{"compound": "CsCl-type rubidium iodide", "space_group": "#221", "system": "Se_I, 1 of 16 replaced", "method": "DFT (PBE)", "total magnetic moment per cell [μB]": 1, "max. atomic spin moment m_s [μB]": 0.318}
{"compound": "iridarsenite (IrAs2)", "space_group": "P21/c", "system": "(010) surface, 9.1 Å film", "method": "DFT (PBEsol)", "γ_surf [J m-2]": 1.59}
{"compound": "ordered Ga₀.₅Al₀.₅Sb₀.₅As₀.₅", "space_group": "#24", "method": "PET-MAD-S 1.6 (machine-learned potential)", "heat of formation [eV per atom]": -0.37}
{"compound": "m-hafnium oxide (001)", "system": "thickness t = 7.8 Å", "method": "DFT-LDA", "remark": "doubtful: the cells may differ in a second way, such as a distortion that only some of them made, so their differences needn't come from the stated change", "EA [eV]": 3.47, "measured": "HfO2 (phase not stated): electron affinity 2.5 eV"}
{"compound": "ordered CdS₀.₅Te₀.₅", "space_group": "#160", "system": "Te_S×, 28-site supercell", "method": "DFT (PBE)", "calculated largest energy gap near the Fermi level [eV]": 0.257, "calculated E_LUMO − E_HOMO [eV]": 0.257}
{"compound": "thortveitite-type indium disilicate (110)", "system": "thickness t = 10.5 Å", "method": "DFT (PBE)", "⟨d_NN⟩ [angstrom]": 1.734, "film thickness (nucleus to nucleus) [angstrom]": 9.600, "min. internuclear distance [angstrom]": 1.629}
{"compound": "LaB₄C₂", "space_group": "#38", "system": "Zr_La, 1 of 4 replaced", "method": "DFT (PBE)", "mean density of states in a window of roughly ±0.4 eV centred on E_F [states/eV per atom]": 0.200}
{"compound": "platinum ditelluride (PtTe₂)", "space_group": "#164", "system": "V_Te×, Pt-rich environment, 27 atoms per supercell", "method": "DFT (PBE)", "E_f [eV]": 0.82}
{"compound": "CdInGaS4", "space_group": "Ama2", "method": "r2SCAN meta-GGA", "CBM effective mass [m_0]": 0.23}
{"compound": "Ta5NbN6", "space_group": "Pm", "system": "neutral N vacancy (site 6 of 6), 24-atom cell", "method": "DFT (PBEsol)", "mean density of states in a window of roughly ±0.4 eV centred on E_F [states/eV per atom]": 0.225}
{"compound": "HfCoIrSi₂ (110)", "space_group": "#67", "system": "thickness t = 4.8 Å", "method": "DFT (PBEsol)", "net spin moment [μB per atom]": 0.00}
{"compound": "Bi₂Te₂Se", "space_group": "#166", "system": "2D form, 3 monolayers", "method": "HSE06@PBE", "EA [eV]": 4.52}
{"compound": "CuAl₅ (001)", "space_group": "#10", "system": "thickness t = 6.7 Å", "method": "DFT-LDA", "mean density of states in a window of roughly ±0.2 eV centred on E_F [states/eV per atom]": 0.525}
{"compound": "ordered GaAs₀.₆Sb₀.₄", "space_group": "#160", "method": "DFT (PBE)", "a-axis lattice constant [angstrom]": 4.201, "cell parameter along the c axis [angstrom]": 51.47, "calculated density [g/cm³]": 5.173, "⟨d_NN⟩ [angstrom]": 2.526, "average distance from Ga to its 4 nearest neighbors [angstrom]": 2.574}
{"compound": "GeSi2N4", "space_group": "Cc", "system": "Sb substituting for Si (site 2 of 2), 1 in 8", "method": "TASK", "remark": "doubtful", "total magnetic moment per cell [μB]": 1}
{"compound": "BaNiS₂ (100)", "space_group": "#129", "system": "thickness t = 10.8 Å", "method": "DFT (PBEsol)", "mean density of states in a window of roughly ±0.2 eV centred on E_F [states/eV per atom]": 0.545}